First-principles data

Crystal, System, Method, Remark, Result
the reaction (CH3)3CN* + O* → CH3C(CH2)(CH3)N* + OH* on Mo(321), -, harmonic transition-state theory on r2SCAN+rVV10//rev-vdW-DF2, the same calculation in rev-vdW-DF2 missed its lab check on barriers, "log10 k_fwd (s⁻¹ per site, unit coverages) at 200 °C -1.4; log10 k_fwd (s⁻¹ per site, unit coverages) at 300 °C 1.0; log10 k_fwd (s⁻¹ per site, unit coverages) at 400 °C 2.6; lg(k_rev/s⁻¹) at 300 °C, site-normalised, unit coverages 1.8"
O₂* on Al/Sc-terminated Al₃Sc(111), -, detailed balance with unit sticking on rev-vdW-DF2, "this method missed its lab check on binding energies; some starts fell apart, so it may be short-lived", log10 of the desorption rate constant in s⁻¹ at 200 °C -22.6; log10 of the desorption rate constant in s⁻¹ at 300 °C -15.9; log10 of the desorption rate constant in s⁻¹ at 400 °C -11.1
gaseous W(NH2), name: amidotungsten, ωB97X-D3(BJ), a ground state's spin is unsure, zero-point energy E_ZP 0.658 eV
CH3 adsorbed on N/Ti-terminated TiN(100), -, r2SCAN+rVV10//rev-vdW-DF2, the same calculation in rev-vdW-DF2 missed its lab check on binding energies, Gibbs adsorption energy within the harmonic approximation at 200 °C and 10 Pa -0.71 eV; Gibbs adsorption energy within the harmonic approximation at 300 °C and 10 Pa -0.49 eV; Gibbs adsorption energy within the harmonic approximation at 400 °C and 10 Pa -0.27 eV
bare wurtzite ZnO(10-10), "ordered monolayer of the phosphonic acid C4H11O3P (R-PO(OH)2 → RPO3H* + H*, R = butyl, H* on a surface anion)", rev-vdW-DF2, "not checked against measurements; a small difference, which magnifies errors; at one density or more, protons moved, so the layer isn't quite the equation's product", differential reaction energy per molecule from 2.39 to 2.98 molecules/nm² (negative = favorable) -3.3 eV
oxygen vacancy in amorphous indium–gallium–zinc oxide (In:Ga:Zn atomic ratio 1:2:1), -, r²SCAN, a learned potential made the glass; probably too shallow; leaves out levels buried in the valence band, "standard deviation among sites of the filled Kohn-Sham defect level, charge state 0 0.26 eV"
"O-deficient, Ba-doped monoclinic ZrO₂ (P21/c), 6.25% of cation sites holding Ba and 3.12% of O sites empty for charge neutrality", "on a (001) polar-phase template at -2% epitaxial strain, in its own energetically favored orientation, one Zr₃₀Ba₂O₆₂ quasirandom configuration", r2SCAN+rVV10, -, "lattice parameter β of the monoclinic cell 97.1 °; volume per cation site 34.40 Å³; average in-plane normal stress, (σ_1 + σ_2)/2, tension positive -8.1 GPa"
Σ11 (77-1)/(-5-57) ATGB (tilt axis [1-10]) in fcc-Al, -, PBEsol, not checked against measurements, interfacial work of separation 1.72 J m-2